First-principles data

Formula & Symmetry & Case & Theory & Remark & Result \\
\hline
Sr-doped, O-deficient tetragonal Hf$_{0.5}$Zr$_{0.5}$O$_{2}$ (P42/nmc) with Sr on 6.25% of cation sites and compensating vacancies on 3.12% of O sites & - & Hf$_{15}$Zr$_{15}$Sr$_{2}$O$_{62}$ SQS supercell, one configuration, matched to the polar phase's (111) plane at -2% biaxial strain, own lowest-energy orientation & r2SCAN+rVV10 & the tetragonal cell is distorted, and is tetragonal only on average & effective coordination number of O 3.4; mean interatomic distance from O to its bonded neighbors 2.140 Å \\
Xe–Re pair (neutral atoms, isolated) & - & lowest-lying state found, measured from the free-atom dissociation limit & scalar-relativistic MP2 & not checked against measurements; lacks spin-orbit coupling, which matters here & interatomic potential at 1.2 Å 144.2 eV; interatomic potential at 1.3 Å 97.04 eV; interatomic potential at 1.4 Å 65.34 eV; interatomic potential at 1.5 Å 44.20 eV; interatomic potential at 1.6 Å 29.96 eV; interatomic potential at 1.8 Å 14.15 eV \\
zinc blende SiGe & - & Cu-on-Si substitution (Cu$_{\mathrm{Si}}$), an ordered alloy, charge -2, spin 1/2, about Cs symmetry, nucleus: Si with 4 Ge at 2.41 Å, 5.88 Å from the atom with the most spin, mean of 2 alike & DD-PBE0 on HSE06 geometries & - & Voronoi spin population of the atom 0.037 electrons \\
dissociation of an isolated GeHFCl$_{2}$ molecule into GeFCl$_{2}$ and H⁻ upon capture of a free electron & - & - & CCSD(T)//ωB97X-D3(BJ) & not checked against measurements & thermochemical reaction threshold ΔE(0 K) 2.78 eV \\
carborundum & P6$_{3}$mc & N substituting for C at the (0001) single Shockley-type stacking fault, (3,1) in Zhdanov notation,, polytype 4H, Zhdanov indices listed towards the silicon face, defect charge +1, with respect to its bulk h site on whichever side of the polar fault is lower in energy & r2SCAN (VASP) & not checked against measurements; uncertain by about 0.005 eV from the potential step across the fault & E$_{seg}$ (cubic stacking, 0.9 Å from the fault midplane toward the cation face) 0.113 eV; site energy at 1.6 Å from the fault center toward the anion face (cubic stacking) 0.040 eV; E$_{site}$ at d = 3.5 Å from the fault center (cation-face side, hexagonal layer) 0.086 eV; relative defect energy ΔE at a hexagonal (h) site 4.1 Å from the fault mid-plane towards the anion-polar face 0.002 eV; E$_{seg}$ (cubic stacking, 13.5 Å from the fault midplane toward the cation face) 0.065 eV \\
(Mg, Si)-codoped w-AlN with Mg on 8.33% and Si on 8.33% of cation sites & - & (0001)-oriented film at 0% biaxial strain, single Al$_{40}$Mg$_{4}$Si$_{4}$N$_{48}$ special quasirandom structure, monodomain & PBEsol & not checked against measurements & stiffness coefficient C11 362 GPa; stiffness coefficient C12 132 GPa; stiffness coefficient C13 105 GPa; stiffness coefficient C33 334 GPa; stiffness coefficient C44 106 GPa \\
a Si dangling bond (backed by two O and one Si) near the interface of SiO2 on Si(111) & - & 1.4 Å into the amorphous SiO2 from interface 1, total charge 0, reaction: Si• + H2 → Si-H + H & HSE06 & one path at one site in one model; the released atom ends up bonded, not free; an end point may not be fully relaxed; more than one step, with one saddle converged; this method missed its lab check & E$_{a}$ (forward) 0.54 eV \\
[Au(NH$_{3}$)$_{3}$(H$_{2}$O)]3+ (solvent: water) & - & singlet square-planar complex & ωB97M-V/SMD//B3LYP-D4 with 12 explicit outer waters & - & total IAO charge of the explicit outer hydration shell 0.66 e \\
diamond cubic elemental silicon & - & vacancy next to a substitutional Sn dopant (Va$_{\mathrm{Si}}$–Sn$_{\mathrm{Si}}$), charge +1, spin 1/2, about C2h symmetry, nucleus: Si with 3 Si at 2.34 to 2.39 Å and 1 Sn at 2.89 Å, 3.86 Å from the atom with the most spin, mean of 4 alike & HSE06 & sensitive to the k-mesh; rough, as it's sensitive to the k-mesh; the isotropic part lacks core polarization & ²⁹Si Fermi contact term -32.2 MHz; b(²⁹Si) (A∥ = a + 2b) -6.53 MHz \\
In-Ga-Zn oxide (amorphous, 1:2:1 metal atomic ratio) & - & O atom (bonded to 2 In and 1 Ga; 3.37 Å from the defect) at an O vacancy (charge +2; the missing O was bonded to 1 In and 2 Ga; nearest metals In at 1.8 Å, Ga at 1.9 Å, Ga at 2.2 Å, Ga at 3.5 Å and Zn at 3.7 Å) & r2SCAN & such values missed their lab check; a learned potential made the glass; includes a lasting rearrangement of the glass & ¹⁷O C_Q 4.95 MHz; quadrupole asymmetry parameter η 0.72 \\
amorphous In-Zn oxide (In:Zn = 1:3) & - & O atom (bonded to 4 Zn at 2.01 to 2.10 Å), defect-free, quenched sample 4 & LAK on r2SCAN geometries & such values missed their lab check; a learned potential made the glass; the sign means little, as η is near 1 & ¹⁷O C_Q 2.12 MHz \\
a 6-atom Pt cluster on bare ZrN(100) & - & unreacted with the surface & PBEsol & the same calculation in r2SCAN+rVV10 missed its lab check; a larger cell may hold a lower, longer shape & energy of the heaped or upright form less the flat-lying form 0.16 eV \\
wurtzite AlN with Ca on 16.7% of the cation sites and Zr on 16.7% of the cation sites & - & stress-free, one quasi-random Al32Ca8Zr8N48 cell, single domain & r2SCAN+rVV10 & not checked against measurements & stiffness coefficient C11 267 GPa; stiffness coefficient C12 132 GPa; stiffness coefficient C13 116 GPa; stiffness coefficient C33 220 GPa; stiffness coefficient C44 80 GPa \\
amorphous SiO$_{2}$ surface bearing 4.1 OH groups per nm² & - & reaction PhPO3H2 → C6H6O3P* + H* (by O-H scission, opening one of the surface's Si-O bonds; PhPO3H2 = phenylphosphonic acid), slab cell with a surface area of 1.45 nm² & rev-vdW-DF2//r2SCAN+rVV10 & not checked against measurements; one patch of a glass that a learned potential made; the slab has a lower form & ΔE, separated reactants → adsorbed products, annealed surface -1.11 eV \\
Xe–Lu pair (neutral atoms, isolated) & - & lowest-lying state found, measured from the free-atom dissociation limit & scalar-relativistic PBE0 & not checked against measurements & interatomic potential at 0.9 Å 463.4 eV; interatomic potential at 1 Å 301.2 eV; interatomic potential at 1.1 Å 201.1 eV; interatomic potential at 1.2 Å 136.1 eV; interatomic potential at 1.3 Å 94.38 eV; interatomic potential at 1.4 Å 65.98 eV \\
yttrium disilicide & P6/mmm & geometry optimized at the r²SCAN level & LAK + Boltzmann transport with a constant mean free path & not checked against measurements; the lattice has imaginary phonons at 295 K in one or more functionals & transverse orbital magnetoresistance Δρ/ρ at Bλ = 100 T nm (averaged over three axes) 1.2 %; transverse orbital magnetoresistance Δρ/ρ at Bλ = 1000 T nm (averaged over three axes) 34 %; orbital Δρ$_{∥}$/ρ$_{0}$ averaged over three axes at Bℓ = 100 T·nm 0.80 %; orbital Δρ$_{∥}$/ρ$_{0}$ averaged over three axes at Bℓ = 1000 T·nm 18 % \\
gas-phase ion-pair formation e⁻ + CuCp(thf) → CuCp⁻ + THF⁺ + e⁻ & - & thf: tetrahydrofuran & r2SCAN-D4//ωB97X-D3(BJ) & not checked against measurements; a structure keeps a stray imaginary mode & thermochemical reaction threshold ΔE(0 K) 9.16 eV \\
beta-titanous chloride & - & - & rev-vdW-DF2 & not checked against measurements; has imaginary modes; open d shells are described poorly without a U & Gibbs free energy of formation at 200 °C from solid Ti and Cl$_{2}$ gas at 1 bar (harmonic approximation) -1.504 eV/atom; Gibbs free energy of formation at 300 °C from solid Ti and Cl$_{2}$ gas at 1 bar (harmonic approximation) -1.447 eV/atom; Gibbs free energy of formation at 400 °C from solid Ti and Cl$_{2}$ gas at 1 bar (harmonic approximation) -1.390 eV/atom \\
elementary step CCHCC* + * → CHCC* + C* on Ru(0001) & - & - & optB88-vdW//rev-vdW-DF2 & the same calculation in rev-vdW-DF2 missed its lab check & energy barrier for the surface reaction from the adsorbed initial state 1.08 eV \\
oxygen vacancy point defect in non-crystalline Ga$_{2}$O$_{3}$ & - & 180-atom supercell, sample 1 & HSE06 + transition-state theory with r2SCAN prefactors & a learned potential made the glass; not checked against measurements; the highest saddle's energy is only estimated & lg(D / cm² s⁻¹) at 100 °C, Fermi level at E$_{C}$, with trapping at charge 0 -35.8; lg(D / cm² s⁻¹) at 200 °C, Fermi level at E$_{C}$, with trapping at charge 0 -28.3; lg(D / cm² s⁻¹) at 300 °C, Fermi level at E$_{C}$, with trapping at charge 0 -23.4; lg(D / cm² s⁻¹) at 400 °C, Fermi level at E$_{C}$, with trapping at charge 0 -19.9 \\
Cu$_{2}$O(100) with a bridging OH density of 5.6 nm⁻², as a model of the native oxide on Cu & - & reaction O-H* + RuCpEt(CO)2 → O-RuEt(CO)2* + CpH (RuCpEt(CO)2 = dicarbonyl(cyclopentadienyl)(ethyl)ruthenium), 1.43 nm² supercell, gas pressure 10 Pa & transition-state theory on r2SCAN+rVV10 & this method missed its lab check on sticking probabilities; a higher saddle may lie on the way & Arrhenius activation energy for reaction from the adsorbed state (250 °C) 1.16 eV; log10 of the attempt frequency for reaction from the adsorbed state in s⁻¹ at 250 °C 12.0; log10(k/s⁻¹) from the adsorbed state at 250 °C 0.7; decadic logarithm of the reverse reaction rate constant, k in s⁻¹, at 250 °C 11.3; log10 of the reactive uptake coefficient at 250 °C -10.0 \\
decomposition of adsorbed CHCC to adsorbed CH and adsorbed C2 on the Mo(110) surface & - & - & harmonic transition-state theory on r2SCAN+rVV10//rev-vdW-DF2 & the same calculation in rev-vdW-DF2 missed its lab check on barriers & log10(k$_{1}$/s⁻¹), forward step, T = 200 °C 8.2; log10(k$_{1}$/s⁻¹), forward step, T = 300 °C 9.1; log10(k$_{1}$/s⁻¹), forward step, T = 400 °C 9.7; base-10 logarithm of the per-site reverse rate constant in s⁻¹ at 300 °C and unit coverages 0.2 \\
amorphous In-Ga-Zn oxide (In:Ga:Zn = 5:1:6) & - & In atom (bonded to 5 O; 2.73 Å from the defect) at interstitial H (charge -1; as H on metal; nearest metals Zn at 1.6 Å, Zn at 1.7 Å, In at 2.7 Å, In at 3.4 Å and Ga at 3.6 Å) & HSE06 on r2SCAN geometries & such values missed their lab check, which had only other elements; a learned potential made the glass; usually not the lowest form at this charge; includes a lasting rearrangement of the glass & QCC C_Q for In-115 143 MHz \\
gaseous BHEt2 & - & name: diethylborane & ωB97M-V without VV10//ωB97X-D3(BJ) & not checked against measurements & isotropic static electronic polarizability 9.89 Å^3 \\